Calculated properties

Task: estimate the r2SCAN result for ZnBaGe (space group P6₃/mmc, No. 194).
Answer: ε″ (interband, 3 eV) 14 and ε″ (interband, 5 eV) 7.1

Q: What does r2SCAN give for Y2IrSi2 (space group C2/m)?
A: The heat of formation is -1.0 eV/atom.